compound	symmetry	functional	result
LaCuNb2O7Br	P4/mmm	r2SCAN+U	main component V_zz of the EFG tensor at Br -29.2 ×10²¹ V/m²; quadrupole asymmetry parameter for bromine 0.04; Br quadrupolar coupling magnitude 218 MHz; highest NQR transition frequency for Br 109 MHz
LiNiUSe3	P21/m	DFT (r2SCAN)	main component V_zz of the EFG tensor at Li -0.03 ×10²¹ V/m²; main component V_zz of the EFG tensor at Ni -5.16 ×10²¹ V/m²; quadrupole asymmetry parameter for nickel 0.93; Ni quadrupolar coupling magnitude 20.2 MHz; highest NQR transition frequency for Ni 11.5 MHz
calcium zinc oxysulfide	Cmc21	DFT (r2SCAN)	main component V_zz of the EFG tensor at S -4.31 ×10²¹ V/m²; quadrupole asymmetry parameter for sulfur 0.61; S quadrupolar coupling magnitude 7.23 MHz; highest NQR transition frequency for S 3.83 MHz
La2Ag4Zn3	Fmmm	DFT (r2SCAN)	main component V_zz of the EFG tensor at La -2.32 ×10²¹ V/m²; quadrupole asymmetry parameter for lanthanum 0.70; La quadrupolar coupling magnitude 11.5 MHz; highest NQR transition frequency for La 2.34 MHz; main component V_zz of the EFG tensor at Ag -4.59 ×10²¹ V/m²; quadrupole asymmetry parameter for silver 0.41
MnAu7In2Sb2	I4/mmm	DFT (r2SCAN)	main component V_zz of the EFG tensor at Mn 0.59 ×10²¹ V/m²; quadrupole asymmetry parameter for manganese 0.55; Mn quadrupolar coupling magnitude 4.72 MHz; highest NQR transition frequency for Mn 1.34 MHz; main component V_zz of the EFG tensor at In -19.4 ×10²¹ V/m²; quadrupole asymmetry parameter for indium 0.00
Nb2Pd8Ga	Immm	DFT (r2SCAN)	main component V_zz of the EFG tensor at Nb -5.40 ×10²¹ V/m²; quadrupole asymmetry parameter for niobium 0.54; Nb quadrupolar coupling magnitude 41.8 MHz; highest NQR transition frequency for Nb 6.81 MHz; main component V_zz of the EFG tensor at Ga 5.32 ×10²¹ V/m²; quadrupole asymmetry parameter for gallium 0.86
TiV8Mo3	P3m1	DFT (r2SCAN)	main component V_zz of the EFG tensor at Ti 0.80 ×10²¹ V/m²; quadrupole asymmetry parameter for titanium 0.00; Ti quadrupolar coupling magnitude 4.78 MHz; highest NQR transition frequency for Ti 1.02 MHz
cubic Laves phase lanthanum dialuminide	Fd-3m	DFT (r2SCAN)	main component V_zz of the EFG tensor at La 0.00 ×10²¹ V/m²; main component V_zz of the EFG tensor at Al 1.49 ×10²¹ V/m²; quadrupole asymmetry parameter for aluminum 0.00; Al quadrupolar coupling magnitude 5.29 MHz; highest NQR transition frequency for Al 1.59 MHz
K2NF7	P-1	DFT (r2SCAN)	main component V_zz of the EFG tensor at N -13.5 ×10²¹ V/m²; quadrupole asymmetry parameter for nitrogen 0.01; N quadrupolar coupling magnitude 6.65 MHz; highest NQR transition frequency for N 5.00 MHz
Y5Ni2Se2	Cmce	DFT (r2SCAN)	main component V_zz of the EFG tensor at Ni 4.54 ×10²¹ V/m²; quadrupole asymmetry parameter for nickel 0.42; Ni quadrupolar coupling magnitude 17.8 MHz; highest NQR transition frequency for Ni 9.16 MHz; main component V_zz of the EFG tensor at Se -2.61 ×10²¹ V/m²; quadrupole asymmetry parameter for selenium 0.81
Ba2SrYO4	P2/m	DFT (r2SCAN)	main component V_zz of the EFG tensor at Sr 7.29 ×10²¹ V/m²; quadrupole asymmetry parameter for strontium 0.80; Sr quadrupolar coupling magnitude 53.8 MHz; highest NQR transition frequency for Sr 8.48 MHz; main component V_zz of the EFG tensor at Y 6.68 ×10²¹ V/m²; quadrupole asymmetry parameter for yttrium 0.34
CaLaCu4	Immm	DFT (r2SCAN)	main component V_zz of the EFG tensor at Ca 1.20 ×10²¹ V/m²; quadrupole asymmetry parameter for calcium 0.72; Ca quadrupolar coupling magnitude 1.19 MHz; highest NQR transition frequency for Ca 0.240 MHz; main component V_zz of the EFG tensor at La 3.76 ×10²¹ V/m²; quadrupole asymmetry parameter for lanthanum 0.71